BeMg3TeS3 (R3m, no. 160) by PET-MAD-S 1.6 (machine-learned potential) (remark: without LO-TO splitting) → ω_max(Γ) 465 cm-1
Cr3Si-type Nb3Rh, +0.5% uniaxial strain along [110] by HSE06 hybrid DFT (remark: without LO-TO splitting) → ω_max(Γ) 327 cm-1
CeCuGe (P6_3/mmc, no. 194) by r2SCAN meta-GGA (remark: without LO-TO splitting) → ω_max(Γ) 216 cm-1
LaZrAs (P4/nmm, no. 129) by HSE06 hybrid DFT (remark: without LO-TO splitting) → ω_max(Γ) 253 cm-1
L12 TiIr3, at 5 GPa by CHGNet 0.3.0 (machine-learned potential) (remark: without LO-TO splitting) → ω_max(Γ) 156 cm-1
Ag2ZrF6 (P-31m) by r2SCAN meta-GGA (remark: without LO-TO splitting) → ω_max(Γ) 583 cm-1
ZrNbN2 (Pmmn, no. 59) by PET-OMAD-S (machine-learned potential) (remark: without LO-TO splitting) → ω_max(Γ) 560 cm-1
CV2 (P-3m1), +5.4% shear strain between [0001] and [1-100] by r2SCAN meta-GGA (remark: without LO-TO splitting) → ω_max(Γ) 696 cm-1